Simulation summary

1. Ti₃TaRu₂ (P4/mmm), Zr on the Ta site, 1 out of 4: HSE substitution energy 0.22 eV
2. TaNb₄VC₃ (P3m1), N on the C site (next to 3 Nb and 3 V), 1 out of 12: LDA (remark: doubtful: it includes the strain energy of another functional's geometry) substitution energy -2.39 eV
3. H6AsNO4 (I-42d), Si substituting for As, 1 in 4: r2SCAN+D3(BJ) (remark: doubtful: it includes the strain energy of another functional's geometry) substitution energy -2.68 eV
4. Li₂LaBiSe₄ (P2/m), Cl on the Se site (next to 2 Bi, 1 La and 3 Li), 1 out of 16: SG4 (remark: doubtful) substitution energy -0.06 eV
5. MoP2 (Cmc21), Al substituting for Mo, 1 in 12: SOGGA substitution energy 2.83 eV
6. Mg₃RhAg₂ (P4/mmm), Mn on the Mg site (13-fold site), 1 out of 12: GGA-PBEsol substitution energy 0.95 eV
7. Ag₂HgGeTe₄ (I4̄), Tl on the Hg site, 1 out of 4: HSE (remark: doubtful: it includes the strain energy of another functional's geometry) substitution energy 0.80 eV
8. Sc₄PAsSb₂ (P2/m), Se on the As site, 1 out of 4: r²SCAN substitution energy -0.81 eV